Simulation summary

Within r2SCAN+rVV10, the reaction SiH2* → SiH* + H* (decomposition of an adsorbed fragment; the group's H moves to a surface Ge atom that is bonded to its site) bridging neighbouring atoms of two dimers in one row (Si and Si) on Si<sub>0.5</sub>Ge<sub>0.5</sub>(001)-(2×1) at the Si in-plane lattice parameter (ε = −2.0%), otherwise clean (A = 2.36 nm² per surface cell) (remark: one random arrangement of the alloy; the reference surface relaxed to a lower form) is found to have a TS distance between the H and Ge atoms that become bonded of 1.69 angstrom, a TS bond length of the Si–H bond that is cleaved of 2.02 angstrom and a lower bound on the imaginary frequency of the transition state of 570 cm⁻¹. Within r2SCAN+rVV10, the reaction SiH3* → SiH2* + H* (decomposition of an adsorbed fragment; the group's H moves to a surface Ge atom that is bonded to its site, and its Si atom bonds to a surface Ge atom that is bonded to its site) at neighbouring atoms of two dimers in one row (Ge-SiH3 and Ge-H) on otherwise clean germanium (001)-(2×1) surface (A = 2.56 nm² per surface cell) is found to have a TS distance between the H and Ge atoms that become bonded of 1.61 angstrom, a TS distance between the Si and Ge atoms that become bonded of 2.54 angstrom, a TS bond length of the Si–H bond that is cleaved of 2.14 angstrom and a lower bound on the imaginary frequency of the transition state of 255 cm⁻¹.